Calculations on Ag on the Hf site in HfZrO$_{4}$ (Pc, #7) (polar orthorhombic phase, Hf and Zr in alternate (001) planes, charge 0, spin 1/2, about C1 symmetry, nucleus: Ag with 5 O at 1.99 to 2.53 Å, part of the defect, 2.53 Å from the atom with the most spin) with r2SCAN on HSE06 geometries yield a local spin population from Voronoi analysis of 0.066 electrons.
With DFT-HSE06, we obtain for a defect pair of vanadium on the Si site and P on the Si site in 4H-SiC (P6$_{3}$mc, #186) (4H polytype, charge 0, spin 1, on the quasi-cubic site of Si and the quasi-cubic site of Si, about C1 symmetry, nucleus: Si with 4 C at 1.85 to 1.90 Å, 3.04 Å from the atom with the most spin) a local spin population from Voronoi analysis of 0.007 electrons, a PAW-sphere s spin population of the atom of 0.003 electrons and a p-projected spin magnetization within the atom's PAW sphere of 0.003 electrons.
With DFT-HSE06, we obtain for Mn on La's site in hexagonal La2O3 (P-3m1) (charge -1, spin 5/2, about C3v symmetry, nucleus: La with 7 O at 2.37 to 2.82 Å, 3.91 Å from the atom with the most spin, mean of 6 alike) a local spin population from Voronoi analysis of 0.004 electrons, an integrated d spin density inside the atomic PAW sphere of 0.002 electrons and an atomic f spin population ρ$_{f}$ (PAW sphere) of 0.001 electrons.
Calculations on a defect pair of Sn on the Hf site and N on the O site in baddeleyite-type HfO$_{2}$ (charge +2, spin 1/2, on the O site with 3 Hf at a mean 2.08 Å, about C1 symmetry, nucleus: Hf with 7 O at 2.05 to 2.26 Å, 3.06 Å from the atom with the most spin) with PBEsol on HSE06 geometries yield a local spin population from Voronoi analysis of 0.007 electrons.
With PBEsol on HSE06 geometries, we obtain for a defect pair of Fe on the Ga site and As on the N site in wurtzite GaN (P6$_{3}$mc, #186) (charge +1, spin 2, about C3v symmetry, nucleus: Ga with 4 N at 1.92 to 1.98 Å, 2.85 Å from the atom with the most spin, mean of 3 alike) (remark: may be spin-contaminated) a local spin population from Voronoi analysis of 0.007 electrons.
With DFT-HSE06, we obtain for a defect pair of F on the O site and F on the O site in rutile (TiO$_{2}$) (charge 0, spin 1, about C2 symmetry, nucleus: Ti with 6 O at 1.91 to 2.00 Å, 3.56 Å from the atom with the most spin, mean of 2 alike) a local spin population from Voronoi analysis of 0.016 electrons, a PAW-sphere s spin population of the atom of 0.001 electrons, a p-projected spin magnetization within the atom's PAW sphere of 0.001 electrons and an integrated d spin density inside the atomic PAW sphere of 0.017 electrons.
Calculations on a defect pair of a substitutional Te dopant and a substitutional Al dopant in diamond cubic Si (Fd$\bar{3}$m, #227) (charge 0, spin 1/2, about C3v symmetry, nucleus: Si with 4 Si at 2.35 to 2.36 Å, 3.64 Å from the atom with the most spin, mean of 6 alike) with PBEsol on HSE06 geometries (remark: the cell is far too small for this state) yield a local spin population from Voronoi analysis of 0.011 electrons.
With PBEsol on HSE06 geometries, we obtain for Ta in an interstitial position in alpha-Al$_{2}$O$_{3}$ (R$\bar{3}$c, #167) (charge +2, spin 1/2, about Ci symmetry, nucleus: Ta with 6 O at 2.08 to 2.11 Å and 2 Al at 2.33 Å, part of the defect and with the most spin) (remark: this charge is never the stable one) a local spin population from Voronoi analysis of 0.638 electrons.
Calculations on Ga on Si's site next to Ga on Si's site in zinc-blende SiGe (F-43m) (an ordered alloy, charge -1, spin 1/2, about C2v symmetry, nucleus: Si with 4 Ge at 2.39 to 2.41 Å, 6.1 Å from the atom with the most spin, mean of 4 alike) with PBEsol on HSE06 geometries (remark: the cell is far too small for this state) yield a local spin population from Voronoi analysis of 0.009 electrons.
With DD-PBE0 on HSE06 geometries, we obtain for Mn on the Ga site in 3C-GaP (charge 0, spin 2, about C3v symmetry, nucleus: Ga with 4 P at 2.36 to 2.37 Å, 3.86 Å from the atom with the most spin, mean of 3 alike) a local spin population from Voronoi analysis of 0.011 electrons.
With DD-PBE0 on HSE06 geometries, we obtain for Ni on Sn's site in rutile SnO2 (P42/mnm) (charge -1, spin 3/2, about D2h symmetry, nucleus: Sn with 6 O at 2.03 to 2.09 Å, 3.68 Å from the atom with the most spin, mean of 4 alike) (remark: the ground state is unsure) a local spin population from Voronoi analysis of 0.002 electrons.
Calculations on Sc on the Mg site in periclase (MgO) (charge 0, spin 1/2, about D4h symmetry, nucleus: Sc with 6 O at 2.14 to 2.21 Å, part of the defect and with the most spin) with PBEsol on HSE06 geometries (remark: not a gapped ground state in this method) yield a local spin population from Voronoi analysis of 0.403 electrons.